Computed values

formula, symmetry, theory, remark, enthalpy of mixing ΔH_mix from the Cm end members LiHClBr and LiHIBr [meV/atom]
Li3H3ICl2Br3, No. 8, HSE06 hybrid DFT, doubtful: it includes the strain energy of another functional's geometry, 3.776